Computed values

| crystal | symmetry | case | theory | result |
|---|---|---|---|---|
| ZnHfMg | #129 | - | BEEF-vdW | density of states within about 0.2 eV of the Fermi energy 0.559 states/eV per atom; modulus of rigidity (Hill average) 38.94 GPa; aggregate Young's modulus Y (VRH) 97.62 GPa; elastic stiffness coefficient c<sub>11</sub> 104.5 GPa; elastic stiffness coefficient c<sub>12</sub> 40.97 GPa; elastic stiffness coefficient c<sub>13</sub> 55.18 GPa |
| infinite-layer CuSrO<sub>2</sub> | #123 | Re substituting for Sr (ReSr), site fraction 1/8 | r2SCAN | a-axis lattice constant 3.928 Å; c-axis lattice parameter 3.322 Å; average distance from the dopant site to its 8 nearest neighbors 2.164 Å; ΔV<sub>atom</sub>/V<sub>atom</sub> -2.581 % |